Simulation summary

Task: estimate the DFT (r2SCAN) result for an O atom (bonded to 3 In and 1 Zn; 2.46 Å from the defect) at an O vacancy holding one H (charge -1; as H on metal; the missing O was bonded to 2 In and 1 Zn; nearest metals In at 2.0 Å, In at 2.1 Å, Zn at 2.4 Å, Ga at 2.8 Å and Ga at 2.9 Å) in InGaZnO4 in the amorphous state (remark: not checked against measurements; a learned potential made the glass; metals trap two of the electrons, and in HSE06 such forms are almost never as stable as charge +1; without the cell's charged background, about 0.2 eV higher per unit of positive charge; with the core hole its sign may differ).
Answer: O 1s binding energy shift without final-state effects, relative to the O average in the defect-free film -0.22 eV and defect-induced initial-state shift in the O 1s binding energy of the same atom -0.18 eV